Crystal  Symmetry  System  Functional  Remark  Result
intermetallic La₅YAg₄  P4/mmm, No. 123  (1 1 0)-oriented surface, 7.9 Å film  DFT (r2SCAN)  -  average nearest-neighbour interatomic distance 3.222 Å; vertical distance between the film's topmost and bottommost nuclei 5.548 Å; shortest interatomic distance 3.127 Å
ordered Si₀.₅Ge₀.₃Sn₀.₂  Cm, No. 8  -  PET-OMAD-S (machine-learned potential)  -  heat of formation 0.07 eV per atom
intermetallic Ru₄FeAl₅  P4/mmm, No. 123  (1 1 0)-oriented surface, 6.3 Å film  DFT (r2SCAN)  doubtful  surface energy per unit area 2.27 J m⁻²
Ga₂GeO₅  Pnnm, No. 58  Cd-for-Ga substitution (6-fold site), 1 in 8  hybrid DFT (HSE06)  -  calculated gap between the highest occupied and lowest unoccupied levels 0.000 eV